First-principles data

Within r2SCAN meta-GGA, monoclinic K4Fe2O5 [P21/c, No. 14] is found to have a calculated electronic band gap of 2.50 eV.

monoclinic Ga4TiO8 [C2/m, No. 12] was studied in HSE06 hybrid DFT, where its calculated electronic band gap equals 4.31 eV.

trigonal AlGeSe3 [P-31m, No. 162] was studied in r²SCAN+D4, where its calculated electronic band gap equals 1.73 eV.

Within HSE06 hybrid DFT, sulvanite-type Cu3NbTe4 is found to have a calculated electronic band gap of 1.57 eV.

hexagonal LuInO3 [P63cm, No. 185] was studied in HSE06 hybrid DFT, where its calculated electronic band gap equals 3.37 eV.

Within G0W0 with spin-orbit coupling, trigonal Sr3Ga3SbSi2O14 [P321, No. 150] is found to have a calculated electronic band gap of 6.54 eV.

Within HSEsol, tetragonal Rb2CdSnS4 [I-42m, No. 121] is found to have a calculated electronic band gap of 3.25 eV.

orthorhombic tetraarsenic triselenide [Pnma, No. 62] was studied in HSE06 hybrid DFT, where its calculated electronic band gap equals 2.11 eV.

rhombohedral strontium orthoarsenate [R-3m, No. 166] was studied in HSE06 hybrid DFT, where its calculated electronic band gap equals 6.15 eV.

orthorhombic LiCaP [Pnma, No. 62] was studied in GW (G0W0@r²SCAN), where its calculated electronic band gap equals 2.58 eV.

Within an optimally tuned hybrid with spin-orbit coupling, cubic tin(IV) sulfide [Fd-3m, No. 227] is found to have a calculated electronic band gap of 2.24 eV. Experiment gives SnS2 (hexagonal, P-3m1) a band gap of 2.3 eV.

monoclinic Mn2CrSbO6 [P21/c, No. 14] was studied in r2SCAN meta-GGA, where its calculated electronic band gap equals 1.85 eV.